{"compound": "Pb4MnS2Te3", "space_group": "C2/m", "method": "GGA-PBEsol", "smallest first-neighbour distance of manganese [Å]": 2.550, "largest Mn–ligand distance in the first coordination shell [Å]": 3.071}
{"compound": "TiMnSi2", "space_group": "P2_1", "method": "GGA-PBEsol", "smallest first-neighbour distance of manganese [Å]": 2.262, "largest Mn–ligand distance in the first coordination shell [Å]": 2.262}